When cubic MgLaYAl intermetallic in P-43m is calculated with MACE-MPA-0 (machine-learned potential), the polycrystalline transverse sound velocity is 2.511 km/s and the Debye temperature from elastic constants is 276.3 K. When trigonal MoPb2S4Se2 in P-3m1 is calculated with r²SCAN+rVV10, the volumetric mass density is 6.197 g/cc, the average nearest-neighbor distance is 2.584 angstrom, the unit-cell edge length a is 3.513 angstrom, the cell parameter along the c axis is 19.97 angstrom and the mean bond length between the Pb site and its 6 nearest neighbours is 3.059 angstrom. We ran TM on trigonal V2Sn3S6Se4 in P3m1 (remark: doubtful: it includes the strain energy of another functional's geometry) and found that its E_f is -0.60 eV atom⁻¹. When monoclinic Mn6S4SeTe in Cm is calculated with BEEF-vdW (remark: not the ground state), the net spin moment is 2.48 μB per atom. We ran r²SCAN on tetragonal cobalt silicide Co4Si in I4/m (ISPIN = 1) and found that its volume per atom is 10.1 Å3/atom. We ran r²SCAN on HfV3O6 in R-3 and found that its computed minimum vertical band gap is 1.409 eV. When tetragonal Cd2Y3 intermetallic in P4/mmm (at p = 6 GPa) is calculated with r²SCAN+rVV10, the computed band gap Eg is 0.00 eV. When β-Zn2V2O7 (ε_biax = -1.5% in the (001) plane) is calculated with r²SCAN (remark: doubtful), the mh* (harmonic average over directions) is 2.704 m_e. We ran LDA on monoclinic magnesium tin oxide Mg2SnO4 in C2/m (remark: doubtful) and found that its mh* (harmonic average over directions) is 2.640 m_e. When monoclinic CaGeAs2O8 in C2/m is calculated with AM05 (remark: doubtful), the mh* (harmonic average over directions) is 1.964 m_e. When monoclinic yttrium gold arsenide YAu3As2 in C2/m is calculated with PET-OMAD-S (machine-learned potential), the E_f is -0.39 eV atom⁻¹. When ZrCuAl in Imma (+1.5% uniaxial strain along [010]) is calculated with PET-OMAD-S (machine-learned potential), the volume per atom is 16.0 Å3/atom.